Computed values

formula  symmetry  case  method  remark  result
InGaZnO4  P2/m  oxygen–gallium divacancy, row-ordered Ga/Zn, charge state -1, at the O site coordinated by 2 Ga (1.88–2.15 Å) and 2 Zn (1.97 Å)  DFT-r2SCAN  such values missed their lab check  O 1s binding energy shift from the defect-free crystal in the initial-state approximation, for one atom 2.4 Å from the defect centre (lower value of 2 site types at this distance) -1.33 eV; initial-state chemical shift of the oxygen 1s binding energy, referenced to the perfect lattice, for the atom with the higher value of 2 distinct kinds lying 2.4 Å from the centre of the defect -1.01 eV; O 1s binding energy shift relative to defect-free bulk in the initial-state approximation (single atom 2.7 Å from the defect centre) -1.66 eV; O 1s binding energy shift relative to defect-free bulk in the initial-state approximation (single atom 2.8 Å from the defect centre) -1.64 eV; ΔEB(O 1s) relative to the perfect crystal (initial state, mean of 2 atoms 3.0 Å from the defect centre) 0.55 eV; ΔEB(O 1s) relative to the perfect crystal (initial state, mean of 2 atoms 3.3 Å from the defect centre) 0.05 eV
alpha-quartz SiO2  P3_221  complex formed by C replacing O and C replacing O, charge state 0  DFT-r2SCAN  such values missed their lab check  O 1s binding energy shift relative to defect-free bulk in the initial-state approximation (single atom 2.7 Å from the defect centre) -0.16 eV; ΔEB(O 1s) relative to the perfect crystal (initial state, mean of 2 atoms 2.8 Å from the defect centre) 0.04 eV; O 1s binding energy shift relative to defect-free bulk in the initial-state approximation (single atom 2.9 Å from the defect centre) -0.03 eV; O 1s binding energy shift from the defect-free crystal in the initial-state approximation, for one atom 3.1 Å from the defect centre (lower value of 2 site types at this distance) 0.05 eV; initial-state chemical shift of the oxygen 1s binding energy, referenced to the perfect lattice, for the atom with the higher value of 2 distinct kinds lying 3.1 Å from the centre of the defect 0.17 eV; O 1s binding energy shift relative to defect-free bulk in the initial-state approximation (single atom 3.3 Å from the defect centre) 0.08 eV
HfZrO4  Pc  complex formed by a Hf vacancy and W replacing Hf, polar orthorhombic, layer-by-layer Hf/Zr ordering on (001), defect charge -2  DFT-r2SCAN  such values missed their lab check  O 1s binding energy shift relative to defect-free bulk in the initial-state approximation (single atom 4.2 Å from the defect centre) -0.82 eV
m-HfO2  -  complex formed by Si replacing Hf and F replacing O, q = +1, 3-fold coordinated O site, host O–Hf bond lengths 2.04–2.14 Å  DFT-r2SCAN  such values missed their lab check  O 1s binding energy shift relative to defect-free bulk in the initial-state approximation (single atom 3.2 Å from the defect centre) 0.23 eV; O 1s binding energy shift relative to defect-free bulk in the initial-state approximation (single atom 3.4 Å from the defect centre) 0.12 eV; O 1s binding energy shift relative to defect-free bulk in the initial-state approximation (single atom 3.6 Å from the defect centre) 0.06 eV; O 1s binding energy shift relative to defect-free bulk in the initial-state approximation (single atom 3.7 Å from the defect centre) 0.21 eV; O 1s binding energy shift from the defect-free crystal in the initial-state approximation, for one atom 3.8 Å from the defect centre (lower value of 2 site types at this distance) 0.12 eV; initial-state chemical shift of the oxygen 1s binding energy, referenced to the perfect lattice, for the atom with the higher value of 2 distinct kinds lying 3.8 Å from the centre of the defect 0.19 eV
beta-Ga2O3  C2/m  C at an interstitial site, q = 0, 3-fold coordinated O site, host O–Ga bond lengths 1.84–1.94 Å  DFT-r2SCAN  such values missed their lab check  initial-state chemical shift of the oxygen 1s binding energy, referenced to the perfect lattice, for the atom with the higher value of 2 distinct kinds lying 3.0 Å from the centre of the defect 0.09 eV; O 1s binding energy shift relative to defect-free bulk in the initial-state approximation (single atom 3.1 Å from the defect centre) 0.08 eV; O 1s binding energy shift relative to defect-free bulk in the initial-state approximation (single atom 3.2 Å from the defect centre) 0.16 eV; O 1s binding energy shift relative to defect-free bulk in the initial-state approximation (single atom 3.6 Å from the defect centre) -0.19 eV; O 1s binding energy shift relative to defect-free bulk in the initial-state approximation (single atom 3.9 Å from the defect centre) 0.17 eV; O 1s binding energy shift relative to defect-free bulk in the initial-state approximation (single atom 4.7 Å from the defect centre) 0.16 eV
α-Al2O3  R-3c  Mg on Al's site next to a vacancy of O, charge -1  DFT-r2SCAN  such values missed their lab check  O 1s binding energy shift from the defect-free crystal in the initial-state approximation, for one atom 3.0 Å from the defect centre (lower value of 2 site types at this distance) -0.96 eV; initial-state chemical shift of the oxygen 1s binding energy, referenced to the perfect lattice, for the atom with the higher value of 2 distinct kinds lying 3.0 Å from the centre of the defect -0.28 eV; O 1s binding energy shift relative to defect-free bulk in the initial-state approximation (single atom 3.3 Å from the defect centre) -0.26 eV; O 1s binding energy shift relative to defect-free bulk in the initial-state approximation (single atom 3.4 Å from the defect centre) -0.35 eV
monoclinic ZrO2  P21/c  Pd on Zr's site, charge 0  DFT-r2SCAN  such values missed their lab check  O 1s binding energy shift relative to defect-free bulk in the initial-state approximation (single atom 2.9 Å from the defect centre) -0.64 eV; O 1s binding energy shift relative to defect-free bulk in the initial-state approximation (single atom 3.5 Å from the defect centre) 0.02 eV; O 1s binding energy shift relative to defect-free bulk in the initial-state approximation (single atom 3.7 Å from the defect centre) 0.05 eV
bixbyite In2O3  -  Al replacing In, charge state 0, at the In site with 6 O neighbors at 2.18 Å  DFT-r2SCAN  such values missed their lab check  ΔEB(O 1s) relative to the perfect crystal (initial state, mean of 6 atoms 2.0 Å from the defect centre) -0.22 eV; ΔEB(O 1s) relative to the perfect crystal (initial state, mean of 2 atoms 4.1 Å from the defect centre) 0.08 eV
rutile SnO2  -  complex formed by Ta replacing Sn and N replacing O, charge state 0  DFT-r2SCAN  such values missed their lab check  O 1s binding energy shift relative to defect-free bulk in the initial-state approximation (single atom 2.1 Å from the defect centre) 0.07 eV; ΔEB(O 1s) relative to the perfect crystal (initial state, mean of 2 atoms 2.3 Å from the defect centre) 0.10 eV; O 1s binding energy shift relative to defect-free bulk in the initial-state approximation (single atom 2.4 Å from the defect centre) 0.19 eV; O 1s binding energy shift from the defect-free crystal in the initial-state approximation, for one atom 3.1 Å from the defect centre (lower value of 2 site types at this distance) -0.24 eV; O 1s BE(defective) − BE(pristine), initial state only, 2-atom mean for the higher-valued of 2 kinds of site at 3.1 Å from the defect centre -0.12 eV; ΔEB(O 1s) relative to the perfect crystal (initial state, mean of 2 atoms 3.2 Å from the defect centre) 0.03 eV